Ti5Ni3 (space group Im-3m) / HSE / electronic DOS in a window of about ±0.2 eV centered on the Fermi energy: 1.110 states/eV per atom
Ni3P2 (space group P-4m2) / r²SCAN / electronic DOS in a window of about ±0.2 eV centered on the Fermi energy: 0.712 states/eV per atom
La4RuNi3 (space group Pmm2) / GGA-PBEsol / electronic DOS in a window of about ±0.2 eV centered on the Fermi energy: 0.725 states/eV per atom / G_Hill: 13.32 GPa / Young's modulus (Voigt–Reuss–Hill average): 37.44 GPa / polycrystalline Poisson's ratio ν (Hill average): 0.405 / longitudinal wave speed c_L in a polycrystal: 3.244 km s⁻¹ / polycrystalline transverse sound velocity: 1.294 km s⁻¹
LaSnO (space group P4/nmm) / HSE / electronic DOS in a window of about ±0.2 eV centered on the Fermi energy: 0.184 states/eV per atom
YNiSn2 (space group Cmcm), lattice parameters set to YNiGe2 values / r²SCAN / electronic DOS in a window of about ±0.2 eV centered on the Fermi energy: 0.343 states/eV per atom
MnRhNiGa (space group Pmmm) / MS-B86bl / electronic DOS in a window of about ±0.2 eV centered on the Fermi energy: 0.342 states/eV per atom / average band velocity magnitude at E_F: 4.877 10⁵ m/s / spin polarization ratio near the Fermi energy: 2.84 % / highest spin magnetic moment among all atomic sites: 3.754 μB
Co3CuSn4 (space group P3m1) / MS-B86bl / electronic DOS in a window of about ±0.2 eV centered on the Fermi energy: 0.690 states/eV per atom / spin polarization ratio near the Fermi energy: -29.49 % / highest spin magnetic moment among all atomic sites: 1.965 μB
Fe3CoSi4 (space group R3), (0001) plane strained biaxially by +3.6% / WC / electronic DOS in a window of about ±0.2 eV centered on the Fermi energy: 0.799 states/eV per atom / spin polarization ratio near the Fermi energy: -12.41 % / highest spin magnetic moment among all atomic sites: 0.750 μB
BaMgAu (space group P-62m), uniaxial ε_[11-20] = +3%, ε_⊥ = 0 / TM (remark: doubtful: the cells may differ in a second way, such as a distortion that only some of them made, so their differences needn't come from the stated change) / electronic DOS in a window of about ±0.2 eV centered on the Fermi energy: 0.752 states/eV per atom
ε-tantalum mononitride (space group P-62m), [1-100], [11-20] shear strain component = +2.4% / mBEEF / electronic DOS in a window of about ±0.2 eV centered on the Fermi energy: 0.096 states/eV per atom
FeCo2Ga (space group Fm-3m), at 6 GPa / GGA-PBEsol / electronic DOS in a window of about ±0.2 eV centered on the Fermi energy: 0.299 states/eV per atom / average band velocity magnitude at E_F: 5.723 10⁵ m/s / spin polarization ratio near the Fermi energy: 42.72 % / G_Hill: 105.4 GPa / Young's modulus (Voigt–Reuss–Hill average): 276.4 GPa / elastic stiffness coefficient c11: 317.2 GPa
V2Co3Ni3 (space group Pmmm) / GAM (remark: doubtful) / electronic DOS in a window of about ±0.2 eV centered on the Fermi energy: 0.728 states/eV per atom / spin polarization ratio near the Fermi energy: -90.03 % / highest spin magnetic moment among all atomic sites: 1.052 μB
AgBi (space group Cmcm), on the lattice of AgSn / GGA-PBEsol / electronic DOS in a window of about ±0.2 eV centered on the Fermi energy: 0.371 states/eV per atom / average band velocity magnitude at E_F: 10.61 10⁵ m/s
Ti3MoAl2 (space group P-3m1), +0.75% uniaxial strain parallel to [0001] / vdW-DF-C09 (remark: doubtful: the average over energy may be far from the value at the Fermi level itself, and can even change the other way) / electronic DOS in a window of about ±0.2 eV centered on the Fermi energy: 0.460 states/eV per atom
V5Si (space group Cmmm), -2% biaxial strain in the (001) plane / GGA-PBEsol / electronic DOS in a window of about ±0.2 eV centered on the Fermi energy: 0.986 states/eV per atom / strain-induced change in total energy: 7.913 meV per atom / mean in-plane stress (negative in compression): -4.390 GPa
FeIr2Zn (space group P4/mmm) / vdW-DF-cx (remark: not the ground state) / electronic DOS in a window of about ±0.2 eV centered on the Fermi energy: 0.916 states/eV per atom / average band velocity magnitude at E_F: 3.795 10⁵ m/s / spin polarization ratio near the Fermi energy: 20.43 % / highest spin magnetic moment among all atomic sites: 1.713 μB
FeIr8 (space group I4/mmm), +3% biaxial strain in (001), no Poisson relaxation / HSE / electronic DOS in a window of about ±0.2 eV centered on the Fermi energy: 0.708 states/eV per atom / spin polarization ratio near the Fermi energy: 18.97 % / highest spin magnetic moment among all atomic sites: 3.702 μB
Hf2ZrS3Te3 (space group P3m1) / r²SCAN+rVV10 / electronic DOS in a window of about ±0.2 eV centered on the Fermi energy: 0.225 states/eV per atom
In3BSb4 (space group Amm2) / DFT-LDA / electronic DOS in a window of about ±0.2 eV centered on the Fermi energy: 0.103 states/eV per atom
Lu3C2 (space group P-3m1), lattice parameters set to Sc3C2 values / HSE / electronic DOS in a window of about ±0.2 eV centered on the Fermi energy: 0.350 states/eV per atom / G_Hill: 47.09 GPa / Young's modulus (Voigt–Reuss–Hill average): 124.0 GPa / elastic stiffness coefficient c11: 261.0 GPa / elastic stiffness coefficient c12: 87.43 GPa / elastic stiffness coefficient c13: 47.86 GPa
MgTaCu4 (space group F-43m) / LAK / electronic DOS in a window of about ±0.2 eV centered on the Fermi energy: 0.572 states/eV per atom
rutile tantalum(IV) oxide / optB88-vdW / electronic DOS in a window of about ±0.2 eV centered on the Fermi energy: 0.383 states/eV per atom
RbIrBiO6 (space group P312) / r²SCAN / electronic DOS in a window of about ±0.2 eV centered on the Fermi energy: 0.383 states/eV per atom / spin polarization ratio near the Fermi energy: 71.66 % / highest spin magnetic moment among all atomic sites: 1.293 μB
Sn (space group R-3m) / HISS+SOC / electronic DOS in a window of about ±0.2 eV centered on the Fermi energy: 0.483 states/eV per atom / average band velocity magnitude at E_F: 13.67 10⁵ m/s
NbCu3 (space group Fm-3m) / DFT-LDA / electronic DOS in a window of about ±0.2 eV centered on the Fermi energy: 0.371 states/eV per atom / average band velocity magnitude at E_F: 4.044 10⁵ m/s
V2Pd3 (space group I4/mmm) / BLYP / electronic DOS in a window of about ±0.2 eV centered on the Fermi energy: 1.050 states/eV per atom
PdCoNi2Ge2 (space group P-6m2) / rVV10 / electronic DOS in a window of about ±0.2 eV centered on the Fermi energy: 0.794 states/eV per atom
CaZnBiSb (space group I4/mmm) / r²SCAN / electronic DOS in a window of about ±0.2 eV centered on the Fermi energy: 0.119 states/eV per atom
ZrHg2Sb (space group I-4m2), (001) plane strained biaxially by -1.6% / WC+SOC / electronic DOS in a window of about ±0.2 eV centered on the Fermi energy: 0.490 states/eV per atom / average band velocity magnitude at E_F: 4.451 10⁵ m/s
Au3Pt4Si (space group P4/mmm), 9 GPa / GGA-PBEsol / electronic DOS in a window of about ±0.2 eV centered on the Fermi energy: 0.497 states/eV per atom
In2AsSb (space group P4/nmm), started as P4/nmm / GGA-PBEsol (remark: doubtful) / electronic DOS in a window of about ±0.2 eV centered on the Fermi energy: 0.359 states/eV per atom
FePt3Cd2 (space group P4/mmm), lattice parameters set to FePt3Zn2 values / SOGGA / electronic DOS in a window of about ±0.2 eV centered on the Fermi energy: 0.599 states/eV per atom / spin polarization ratio near the Fermi energy: -53.12 % / highest spin magnetic moment among all atomic sites: 2.920 μB